At the PBE level, Cd4TeS3 (Pm-3m) (remark: doubtful: it includes the strain energy of another functional's geometry) shows an energy of mixing from CdTe and CdS in the Fm-3m structure of 75.96 meV/atom.